formula & system & method & remark & change in adsorbate binding energy from the clean surface (positive = weakened, negative = strengthened) [eV] \\
\hline
MoOCl$_4$ on the Si-terminated tetragonal MoSi$_2$(112) surface at an initial O coverage of 12.1 atoms/nm² & 1.24 nm² cell & r²SCAN+rVV10//rev-vdW-DF2 & the same calculation in rev-vdW-DF2 missed its lab check on clean surfaces; the surface itself rearranges; an adsorbed state may be short-lived; it may split as it lands; the layer has a lower arrangement that the search missed; may include a further rebuilding of the surface; it binds differently on the clean surface & 0.90 \\
NH2 adsorbed on Mo(110) precovered with 1.7 C6H6 per nm² & 1.75 nm² cell & RPBE//rev-vdW-DF2 & the same calculation in rev-vdW-DF2 missed its lab check on clean surfaces; the clean surface's cell may differ in width & 0.26 \\
H$_2$ on Ru(10$\bar{1}$5) in the presence of preadsorbed EtCp (2.4 ligands/nm²) & 1.69 nm² cell & optB88-vdW//rev-vdW-DF2 & the same calculation in rev-vdW-DF2 missed its lab check on clean surfaces; it may split as it lands; the clean surface's cell may differ in width & 0.34 \\
SiH3Cl adsorbed on Si-terminated NiSi2(111) precovered with 3.3 (EtCp) per nm² & 1.54 nm² cell & rev-vdW-DF2 & this method missed its lab check on clean surfaces; the layer has a lower arrangement that the search missed; the search may have missed a lower arrangement of the layer; the clean surface's cell may differ in width & -0.04 \\
Ir(EtCp)(cod) adsorbed on Ir(111) precovered with 1.2 (EtCp) per nm² & 1.61 nm² cell, cod: 1,5-cyclooctadiene & optB88-vdW//rev-vdW-DF2 & the same calculation in rev-vdW-DF2 missed its lab check on clean surfaces; it binds differently on the clean surface & -0.18 \\
atomic carbon adsorbed on the silicon-terminated (111) surface of C54-phase TiSi$_2$ precovered with 13.2 silicon atoms per square nanometer & 1.36 nm² cell & r²SCAN+rVV10//rev-vdW-DF2 & the same calculation in rev-vdW-DF2 missed its lab check on clean surfaces; the surface itself rearranges; the search may have missed a lower arrangement of the layer & -0.24 \\
SiH2Cl2 adsorbed on Ni/Si-terminated NiSi(111) precovered with 0.6 iPr-dad per nm² & 1.54 nm² cell, iPr-dad: 1,4-diisopropyl-1,4-diazabutadiene & optB88-vdW//rev-vdW-DF2 & the same calculation in rev-vdW-DF2 missed its lab check on clean surfaces; the clean surface's cell may differ in width & -0.08 \\
C6H6 adsorbed on Rh(111) precovered with 7.9 CO per nm² & 1.01 nm² cell & r²SCAN+rVV10//rev-vdW-DF2 & the same calculation in rev-vdW-DF2 missed its lab check on clean surfaces; an adsorbed state may be short-lived; the slab's lower magnetic state isn't used & 0.42 \\
Ni(CO)$_4$ adsorbed on the mixed aluminum/nickel-terminated (110) face of NiAl already covered with 2.1 C$_2$H$_5$ species per square nanometer & 0.94 nm² cell & optB88-vdW//rev-vdW-DF2 & the same calculation in rev-vdW-DF2 missed its lab check on clean surfaces; an adsorbed state may be short-lived; it binds differently on the clean surface & -0.98 \\
SiH2Cl2 adsorbed on Co/Si-terminated CoSi(100) precovered with 8.5 Cl per nm² & 1.17 nm² cell & optB88-vdW//rev-vdW-DF2 & the same calculation in rev-vdW-DF2 missed its lab check on clean surfaces; the surface itself rearranges; it may split as it lands; an adsorbed state may be short-lived; it binds differently on the clean surface & 1.18 \\
AlH3(N(CH3)3) adsorbed on Al-terminated θ-CuAl2(001) precovered with 1.1 dmap per nm² & 1.83 nm² cell, dmap: 1-dimethylamino-2-propoxide & optB88-vdW//rev-vdW-DF2 & the same calculation in rev-vdW-DF2 missed its lab check on clean surfaces; the surface itself rearranges; the clean surface's cell may differ in width & 0.09 \\
atomic H adsorbed on Si-terminated CoSi2(111) precovered with 4.0 (Cp) per nm² & 1.49 nm² cell & optB88-vdW//rev-vdW-DF2 & the same calculation in rev-vdW-DF2 missed its lab check on clean surfaces; the clean surface's cell may differ in width & -0.11 \\